{"formula": "Ta", "sg": "Im-3m, #229", "case": "unsupported (110) film with a thickness of 0.94 nm, made, 4 atomic layers, 300 K, current along [001]", "xc": "PBEsol + non-self-consistent spin-orbit coupling on rescaled r2SCAN geometries", "remark": "not checked against measurements", "ballistic conductance per unit width G/W [G₀/nm]": 19.3, "specific ballistic conductance G_b/A [×10¹⁵ S/m²]": 1.61, "ratio of ballistic conductance per cross-sectional area to that of the bulk": 0.867, "CRTA conductivity divided by the bulk value at identical τ": 0.747}